compound; system; functional; remark; result
a free-standing (100) film of 6 cation layers cut from monoclinic (P21/c) Hf0.5Zr0.5O2; Hf and Zr in alternate planes, with 1 H2O taken up on each face per 27 Å² cell; r2SCAN+rVV10; not checked against measurements; "change from the bulk in the spacing between cation layers 1 and 2 (counted from the surface, mean of both faces) 0.2 %; change from the bulk in the spacing between cation layers 2 and 3 (counted from the surface, mean of both faces) 0.1 %; change from the bulk in the spacing between cation layers 3 and 4 (counted from the surface, mean of both faces) -0.2 %"
isolated slab with 8 metal-atom layers built from bulk ferroelectric Pca21 ZrO2 in the (011) orientation; polar axis [001], H2O-covered surfaces (4 H2O/38 Å² each); r2SCAN+rVV10; not checked against measurements; "change from the bulk in the spacing between cation layers 1 and 2 (counted from the polarization's positive face) -8.9 %; change from the bulk in the spacing between cation layers 2 and 3 (counted from the polarization's positive face) 3.9 %; change from the bulk in the spacing between cation layers 3 and 4 (counted from the polarization's positive face) 0.2 %; change from the bulk in the spacing between cation layers 4 and 5 (counted from the polarization's positive face) 1.3 %; change from the bulk in the spacing between cation layers 5 and 6 (counted from the polarization's positive face) 0.4 %; change from the bulk in the spacing between cation layers 6 and 7 (counted from the polarization's positive face) -0.6 %"
t-HfO2 (001) slab in vacuum (P42/nmc, 6 cation layers); 1 O replaced with 1 NH per face per 25 Å² surface unit cell, indices based on a 3.6 × 3.6 × 5.2 Å unit cell; r2SCAN+rVV10; "not checked against measurements; it may have no barrier to the lower form; only metastable"; "change from the bulk in the spacing between cation layers 1 and 2 (counted from the surface, mean of both faces) 0.5 %; change from the bulk in the spacing between cation layers 2 and 3 (counted from the surface, mean of both faces) 0.7 %; change from the bulk in the spacing between cation layers 3 and 4 (counted from the surface, mean of both faces) 0.5 %"